DFT results

Compound & Space group & Functional & Result \\
\hline
RhCa$_{2}$B$_{10}$ & Pbam, orthorhombic & r2SCAN & unscreened plasma energy of free electrons 3.09 eV; least unscreened plasma energy over polarisations 2.30 eV; lowest plasmon 18.01 eV; sunlight absorbed by an opaque piece 60 %; daylight through a 10 nm film 35 %; width of hyperbolic range 0.00 eV \\
MoW$_{2}$Te$_{2}$Se$_{4}$ & P3m1, trigonal & r²SCAN+rVV10 & calculated band gap 0.55 eV \\